1. lithium bismuth oxide (Li2Bi2O5) (C2/m): DFT (r2SCAN) ⟨σ_abs⟩/V over the 400–700 nm band for a small sphere in H₂O 16.3 μm² per μm³
2. VRuIr6 (Pm-3m), wavelength: 633, thickness: 10: DFT (r2SCAN) ⟨σ_abs⟩/V over the 400–700 nm band for a small sphere in H₂O 6.7 μm² per μm³, ⟨σ_abs⟩/V over the 700–1350 nm band for a small sphere in H₂O 2.6 μm² per μm³, average interband ε_2 from 800 to 2500 nm 78.5
3. lanthanum zinc nitride (La3ZnN2) (P63/mmc), wavelength: 633, thickness: 10: DFT (r2SCAN) ⟨σ_abs⟩/V over the 400–700 nm band for a small sphere in H₂O 17.0 μm² per μm³, ⟨σ_abs⟩/V over the 700–1350 nm band for a small sphere in H₂O 11.9 μm² per μm³, average interband ε_2 from 800 to 2500 nm 17.4
4. lead bismuth sulfide (PbBi6S4) (R-3m): DFT (r2SCAN) ⟨σ_abs⟩/V over the 400–700 nm band for a small sphere in H₂O 6.2 μm² per μm³
5. lithium titanium oxide (LiTiO2) (Pmc21): DFT (r2SCAN) ⟨σ_abs⟩/V over the 400–700 nm band for a small sphere in H₂O 18.4 μm² per μm³
6. MnHg2In4Sn2 intermetallic (P2/m), wavelength: 633, thickness: 10: DFT (r2SCAN) ⟨σ_abs⟩/V over the 400–700 nm band for a small sphere in H₂O 11.5 μm² per μm³, ⟨σ_abs⟩/V over the 700–1350 nm band for a small sphere in H₂O 2.6 μm² per μm³, average interband ε_2 from 800 to 2500 nm 72.8
7. TaMn2 (P63/mmc): DFT (r2SCAN) ⟨σ_abs⟩/V over the 400–700 nm band for a small sphere in H₂O 11.0 μm² per μm³
8. vanadium platinum nitride (V3PtN) (Pm-3m): DFT (r2SCAN) ⟨σ_abs⟩/V over the 400–700 nm band for a small sphere in H₂O 12.3 μm² per μm³
9. La4TiNb4O15 (R-3c), wavelength: 633, thickness: 10: DFT (r2SCAN) ⟨σ_abs⟩/V over the 400–700 nm band for a small sphere in H₂O 18.5 μm² per μm³, ⟨σ_abs⟩/V over the 700–1350 nm band for a small sphere in H₂O 25.6 μm² per μm³, average interband ε_2 from 800 to 2500 nm 11.4
10. scandium titanium nitride (Sc17Ti18N36) (C2/m): DFT (r2SCAN) ⟨σ_abs⟩/V over the 400–700 nm band for a small sphere in H₂O 13.2 μm² per μm³
11. CuPS (Pnma): DFT (r2SCAN) ⟨σ_abs⟩/V over the 400–700 nm band for a small sphere in H₂O 5.9 μm² per μm³